First-principles data

PBEsol ΔSCF on r²SCAN+rVV10 geometries run on adsorbate-free Co (0001) facet, C atom (in C2H5; bonded to 3 H and C) of reacted GaEt3 (split into C4H10Ga (on Co) and C2H5 (on Co)), surface coverage 1.19 nm⁻² (remark: its lab check passed, but had no case like this; other products may be lower) finished: C 1s XPS peak position on a Fermi-referenced binding-energy scale calibrated with one measured line = 284.38 eV
harmonic transition-state theory on rev-vdW-DF2 run on scission of surface-bound AlH(CH3)2I into surface-bound AlH(CH3)I and CH3 on the Al/Sc termination of Al3Sc(111) (remark: this method missed its lab check on barriers; only an estimate, as no saddle converged; further bonds break past the saddle) finished: lg(k_fwd/s⁻¹) at 200 °C = 3.5, lg(k_fwd/s⁻¹) at 300 °C = 5.2, lg(k_fwd/s⁻¹) at 400 °C = 6.4, log10(k_rev/s⁻¹) at 300 °C, per site at unit coverages = 4.8
B2GP-PLYP-D3(BJ)//ωB97X-D3(BJ) run on gas-phase dissociative ionization e⁻ + Mo(CO)(PMe3) → Mo(CO) + PMe3⁺ + 2 e⁻ (remark: not checked against measurements; spin-contaminated) finished: thermochemical threshold Eth(0 K) = 9.73 eV
LAK on r²SCAN geometries run on amorphous In-Ga-Zn oxide (In:Ga:Zn = 3:1:2), O atom (bonded to 1 In and 3 Zn; 3.29 Å from the defect) at interstitial H (charge -1; as H on metal; nearest metals Ga at 1.6 Å, Zn at 2.1 Å, In at 3.1 Å, Zn at 3.2 Å and In at 3.3 Å) (remark: such values missed their lab check; a learned potential made the glass; usually not the lowest form at this charge; includes a lasting rearrangement of the glass) finished: NQCC C_Q for ¹⁷O = -1.25 MHz
r2SCAN meta-GGA run on rutile GeO2 (P42/mnm, tetragonal), nearest-neighbor As_Ge–F_O pair, lowest-energy structure taken separately for each charge (remark: the pair may not be bound; not checked against measurements) finished: minimum principal component of the elastic dipole tensor, charge state +2, Fermi level at the valence band maximum (positive for expansion) = 1.2 eV, elastic dipole P_mid (intermediate eigenvalue, positive for outward expansion of the crystal), charge +2, EF = VBM = 1.4 eV, P_max(q = +2, EF = E_VBM), largest eigenvalue of the elastic dipole tensor (positive = expansion) = 8.2 eV
B2GP-PLYP-D3(BJ)//ωB97X-D3(BJ) run on gas-phase dissociative ionization e⁻ + Sc(MeCp)3 → Sc(MeCp)2⁺ + MeCp + 2 e⁻ (remark: not checked against measurements) finished: thermochemical threshold Eth(0 K) = 8.14 eV
r²SCAN ΔSCF on r²SCAN+rVV10 geometries run on clean m-HfO2(-111), surface Hf atom (bonded to 6 O, and to Br of the adsorbate; 1.1 Å below the adsorbate-free surface's top heavy atom) beside intact adsorbed HBr, surface coverage 0.76 nm⁻² (remark: its lab check passed, but had no case like this; at best metastable, as a reacted form is lower; less sure for a transition metal in a compound) finished: Hf 4f7/2 relative binding energy (substrate line set to zero) = 0.28 eV, Hf 4f7/2 initial-state shift vs. the substrate line = 0.23 eV, Hf 4f7/2 final-state shift vs. the substrate line = 0.05 eV
scalar-relativistic CCSD(T) run on pair of neutral Rb and Au atoms in vacuum, ΔE = E_pair − ΣE_atom, lowest electronic state identified (remark: not checked against measurements) finished: interatomic potential at 1.8 Å = 7.133 eV, interatomic potential at 2 Å = 2.139 eV, interatomic potential at 2.2 Å = -0.334 eV, interatomic potential at 2.4 Å = -1.615 eV
r2SCAN meta-GGA run on NiAl (Pm-3m, cubic), free-standing (111) nanofilm (thickness 1.07 nm), 13-atomic-layer slab, Al termination on both surfaces, ordered O overlayer adsorbed on the upper one at a coverage of 7.1 atoms/nm², 300 K, current ∥ [10-1], atomic-sphere projection finished: layer-resolved ballistic conductance fraction (layer 12 from the top, Ni plane) = 12.8 %, layer-resolved ballistic conductance fraction (layer 13 from the top, Al plane) = 1.7 %
r²SCAN+rVV10 run on amorphous SiO2, one triplet O2 molecule, at one cell's bottleneck, in a ring of 8 Si and 8 O atoms, centred 2.06 Å from the nearest atom of the undisturbed glass, closest contact O to O 2.56 Å, at the transition state (remark: a learned potential made the glass; the search can miss sites where the gas takes an electron or reacts) finished: harmonic wavenumber ν̃ of the highest-frequency guest mode in a rigid glass matrix = 1630 cm-1, harmonic wavenumber ν̃ of the 2nd highest guest mode in a rigid glass matrix = 250 cm-1, 3rd highest harmonic frequency of the guest (host atoms fixed) = 230 cm-1, ω_harm of the guest (4th highest mode, fixed host) = 190 cm-1, ω_harm of the guest (5th highest mode, fixed host) = 140 cm-1
HSE06-D3(BJ)//r²SCAN+rVV10 run on H-passivated Si(100)-2×1 with each dimer atom bonded to one H, reaction Si-H* + TiI4 → Si-I* + TiHI3, simulation cell cross-section 1.18 nm² (remark: r2SCAN+rVV10 missed its lab check on barriers) finished: transition-state energy relative to the adsorbed state = 0.87 eV, transition-state energy relative to the separated reactants = 0.07 eV
PBEsol ΔSCF on r²SCAN geometries run on HfZrO4 (Pc, monoclinic), O_i, polar orthorhombic phase, Hf and Zr in alternate (001) planes, charge 0, on the O site with 2 Zr at 2.04 to 2.16 Å and 1 Hf at 2.13 Å, atom: Zr with 8 O at 2.08 to 2.36 Å, 2.2 Å from the defect (remark: such values missed their lab check, which had only other elements) finished: Zr 3d core-level binding energy shift from the defect-free crystal = -0.06 eV